Calculated properties

Q: What does r2SCAN+rVV10 give for a freestanding (001)-oriented ZrO2 thin film 4 cation layers thick, cut from the ferroelectric orthorhombic Pca2_1 phase ([001] polar axis, adsorbate-free, equilibrium in-plane lattice, areas and face polarity taken before relaxation) (remark: not checked against measurements; the film left that phase as it relaxed, and what it became depends on the search; the k-mesh can miss a band edge)?
A: The ionization potential E_vac − E_VBM at the positively polarized surface is 8.36 eV, the ionisation potential at the negatively polarised face is 8.36 eV, the electron affinity E_vac − EC on the side with positive bound polarization charge is 3.65 eV, the EA (negative polar face) is 3.65 eV and the computed bandgap (counting any surface states) is 4.71 eV.

Q: What does one-shot HSE06 on r2SCAN+rVV10 orbitals and geometries give for a vacuum-separated Hf0.5Zr0.5O2 (101) slab containing 12 cation layers and constructed from the monoclinic structure (space group P21/c) (interleaved Hf and Zr atomic planes, adsorbate-free) (remark: this method missed its lab check; the k-mesh can miss a band edge)?
A: The ionisation energy from the bulk band edge (mean of both faces) is 6.92 eV.